Relaxed structures from a DFT study of these cases:
- P on Si's site with added H near the interface of HfO2/SiO2 on Si0.75Ge0.25(001) strained to Si
- P on Si's site near the interface of HfO2/SiO2 on Si0.75Ge0.25(001) strained to Si

They can include metastable forms and reference structures, such as a clean host or a free molecule. Learned potentials proposed many of the starting structures, and made any amorphous part.

A periodic cell (Ge22H5Hf33O130PSi99, charge +1, net moment 1 μB), relaxed in HSE06:
290
Lattice="10.8885 0 0 0 10.8885 0 1.0626 -0.3853 38.1647" pbc="T T T"
O 2.851 2.793 0.132
Si 4.06 3.884 0.219
O 8.326 8.151 0.179
Si 9.491 9.282 0.196
Si 1.61 1.767 0.333
Si 2.029 7.085 0.279
Si 4.096 9.417 0.289
Si 7.226 6.99 0.408
Si 7.512 1.809 0.481
Si 9.152 3.575 0.49
Si 0.272 8.157 1.491
Ge 2.841 0.076 1.571
Si 8.529 0.065 1.642
Si 5.696 2.799 1.601
Si 3.092 5.537 1.649
Ge 5.602 8.192 1.656
Ge 0.074 2.77 1.79
Ge 8.329 5.391 1.759
Si 4.311 1.419 2.925
Si 9.856 6.801 2.942
Ge 1.575 4.238 2.99
Si 1.52 9.533 2.973
Ge 7.037 9.632 2.971
Si 6.92 4.094 3.141
Si 4.349 6.825 3.137
Si 9.772 1.302 3.186
Ge 8.456 8.176 4.34
Si 5.629 0.095 4.368
Si 8.356 2.726 4.436
Ge 2.946 2.767 4.384
Si 2.925 8.24 4.38
Si 0.269 -0.032 4.48
Si 0.224 5.521 4.467
Si 5.68 5.491 4.531
Si 4.274 9.637 5.731
Si 1.588 1.387 5.807
Si 6.997 1.374 5.76
Si 4.295 4.128 5.804
Si 9.748 4.096 5.785
Si 7.125 6.819 5.788
Si 1.596 6.885 5.771
Si 9.753 9.537 5.781
H 4.493 7.038 6.112
Si 5.454 7.993 6.969
Ge 8.291 -0.066 7.161
Si 2.97 0.075 7.167
Ge 5.616 2.707 7.161
Si 11.078 2.715 7.168
Ge 2.896 5.465 7.204
Si 8.437 5.474 7.176
Ge 11.061 8.146 7.185
Si 9.696 1.334 8.515
Ge 6.986 4.142 8.532
Si 6.869 9.402 8.496
Ge 1.585 9.564 8.527
Si 4.294 1.367 8.605
Si 1.519 4.081 8.58
P 4.274 6.774 8.638
Si 9.717 6.8 8.617
Si 5.698 -0.007 9.912
Si 11.022 -0.017 9.909
Si 2.933 2.772 9.919
Si 8.319 8.188 9.921
Ge 8.334 2.691 9.952
Si 11.071 5.432 9.966
Si 5.602 5.461 9.979
Ge 2.941 8.169 10.009
Si 1.531 1.373 11.131
Si 9.68 4.094 11.29
Si 1.535 6.771 11.348
Si 6.97 6.837 11.286
Si 9.669 9.525 11.337
Si 4.392 9.557 11.297
Si 6.979 1.32 11.39
Si 4.278 4.092 11.375
Ge 2.931 0.077 12.509
Ge 11.039 2.638 12.554
Ge 8.297 5.449 12.694
Si 2.964 5.522 12.723
Si 11.067 8.166 12.677
Si 8.322 -0.041 12.792
Si 5.643 2.708 12.762
Ge 5.677 8.178 12.771
Ge 1.543 4.058 13.886
Si 1.621 9.568 13.875
Si 4.263 1.308 14.068
Si 9.748 1.296 14.065
Si 9.712 6.831 14.064
Si 6.955 4.08 14.164
Si 4.223 6.9 14.196
Ge 7.027 9.514 14.358
Si 2.62 2.483 15.234
Si 10.886 5.195 15.225
Si 0.526 0.153 15.3
Si 8.684 2.943 15.321
Si 3.24 8.757 15.354
Si 5.037 10.403 15.396
Si 5.824 5.742 15.46
Si 8.242 7.814 15.636
O 1.547 1.355 15.713
O 9.784 4.084 15.763
O 7.051 6.733 15.868
H 0.756 5.81 16.33
O 3.045 3.279 16.574
O 8.157 2.171 16.654
O 11.18 10.226 16.7
H 5.274 -0.048 16.8
O 2.464 8.642 16.818
O 5.103 5.399 16.873
O 8.895 8.049 17.118
Si 1.267 9.351 17.683
O 6.469 3.541 18.018
Si 2.578 3.364 18.123
Si 7.848 2.704 18.156
O 1.06 3.971 18.223
O 10.034 5.896 18.158
Si 5.307 4.633 18.278
Si 9.784 7.481 18.367
O 11.213 8.233 18.366
O 9.218 3.459 18.621
O 2.656 1.886 18.736
O 3.82 4.195 18.778
Si 10.494 4.474 18.81
O 1.952 10.256 18.828
O 7.436 1.499 19.119
O 5.941 5.55 19.446
Si 2.049 0.744 19.686
O 9.008 7.732 19.788
O 11.434 1.249 20.046
O 6.649 10.068 20.127
Si 7.513 0.538 20.407
O 10.707 4.704 20.376
O 9.108 0.253 20.59
O 2.914 0.567 21.026
Si 6.373 5.178 20.967
Si 10.37 1.019 21.214
O 7.812 4.521 21.238
Si 9.187 7.977 21.387
Hf 5.985 8.792 21.46
O 5.265 4.156 21.593
O 6.368 6.653 21.658
O 7.056 1.2 21.795
O 3.236 5.754 21.828
O 10.353 8.934 21.76
Hf 9.698 4.451 21.993
O 4.142 8.221 22.033
O 10.017 2.403 22.053
O 9.304 6.564 22.227
O 7.843 8.552 22.197
O 2.844 3.141 22.329
O 1.547 7.7 22.308
Si 3.875 4.365 22.355
O 11.018 0.267 22.494
Si 3.007 7.184 22.529
O 5.399 10.255 22.736
Hf 3.128 1.03 22.94
O 11.266 4.799 23.306
Hf 0.688 9.228 23.286
O 2.582 9.953 23.441
Hf 7.565 6.631 23.487
Hf 6.568 0.841 23.687
O 4.882 1.934 23.734
O 1.572 1.813 23.874
O 3.829 4.596 24.008
O 6.459 5.005 23.984
Hf 10.424 1.536 24.111
O 8.843 4.857 24.101
O 8.394 1.978 24.161
O 3.339 7.207 24.201
O 5.868 7.604 24.201
Hf 1.832 3.824 24.333
Hf 4.432 9.188 24.286
O 11.451 7.822 24.817
Hf 10.415 6.026 24.886
O 8.719 7.433 24.94
O 10.632 10.605 24.894
Hf 5.03 5.913 25.148
O 6.208 10.148 25.053
O 3.7 0.328 25.222
Hf 7.487 3.602 25.173
O 10.994 3.059 25.415
O 1.365 5.478 25.612
O 6.564 1.671 25.687
Hf 4.527 2.185 25.866
O 2.702 3.001 26.048
O 5.574 4.003 26.091
Hf 2.144 7.31 26.166
O 3.697 8.768 26.183
O 6.688 6.262 26.486
O 3.744 6.021 26.667
O 8.6 9.76 26.677
O 9.778 5.989 26.763
Hf 6.818 -0.253 26.912
Hf 8.292 7.574 26.939
Hf 10.518 10.421 26.945
O 1.448 0.767 27.018
O 1.271 9.114 27.029
O 7.976 3.746 27.068
Hf 3.01 10.465 27.066
O 9.922 1.45 27.2
Hf 0.928 2.705 27.314
O 4.68 0.893 27.506
O 6.501 8.813 27.719
Hf 6.501 4.912 28.053
O 1.927 6.89 28.224
O 9.968 7.926 28.177
O 7.252 1.131 28.34
O 10.378 3.905 28.36
Hf 8.864 2.49 28.534
O 2.234 3.777 28.479
O 4.899 3.672 28.628
Hf 3.369 5.462 28.647
O 8.018 6.165 28.703
Hf 9.95 5.851 28.898
O 5.208 6.389 29.004
O 2.764 9.704 29.027
O 10.614 10.32 29.028
Hf 0.825 8.504 29.129
Hf 5.587 1.873 29.354
O 0.916 1.86 29.523
Hf 5.767 8.324 29.547
O 7.289 3.457 29.566
O 5.394 10.47 29.802
O 3.726 1.497 30.063
O 11.055 6.933 30.273
O 9.257 1.861 30.426
Hf 2.353 2.961 30.358
O 2.888 5.099 30.535
O 7.377 8.207 30.535
Hf 10.887 0.478 30.737
Hf 3.599 10.354 30.674
O 9.539 4.634 30.919
O 0.907 9.351 31.039
O 4.411 8.471 31.056
O 5.854 2.481 31.403
Hf 7.924 3.229 31.549
O 1.944 0.838 31.766
O 1.065 3.677 31.824
Si 10.584 4.484 32.127
Si 7.714 8.405 32.097
O 3.512 3.381 32.221
O 7.079 4.912 32.252
Hf 11.161 7.853 32.285
O 9.88 0.088 32.438
O 2.4 7.205 32.419
O 9.173 7.847 32.365
O 7.463 9.948 32.479
Hf 2.516 5.179 32.608
Si 4.83 2.59 32.667
O 7.819 1.705 32.804
O 11.242 5.802 32.773
O 6.512 7.584 32.917
O 3.221 9.834 32.861
Si 8.412 0.241 33.08
Si 2.747 0.465 33.149
O 4.251 1.118 33.056
O 4.738 5.945 33.108
Hf 4.062 7.946 33.108
O 9.784 3.575 33.244
Si 6.385 5.935 33.251
O 5.433 3.304 34.007
O 11.202 8.695 34.092
O 1.93 0.775 34.473
O 2.441 5.196 34.578
O 8.266 0.054 34.706
O 7.194 5.84 34.67
Si 9.994 3.421 34.892
O 3.429 7.61 34.978
O 11.519 2.877 35.25
O 8.816 2.484 35.443
O 9.278 7.448 35.423
O 3.496 2.523 35.512
Si 5.119 2.784 35.526
O 9.635 4.891 35.451
Si 10.773 8.121 35.52
Si 1.964 1.949 35.592
Si 8.496 6.047 35.62
Si 2.457 6.448 35.588
Si 7.816 1.228 35.709
O 6.208 1.567 35.679
O 11.845 6.98 35.911
O 5.444 3.78 36.786
O 10.815 9.201 36.774
O 1.875 1.262 37.062
O 2.88 5.879 37.064
O 7.883 5.985 37.13
O 8.125 0.759 37.221
H 5.818 9.615 37.26
H 10.734 3.64 37.353
O 4.048 7.939 37.986
